Calculations on trigonal Sb3 Te2 (P3̄m1) with vdW-DF3-opt2 yield a volume per atom of 32.0 Å^3/atom.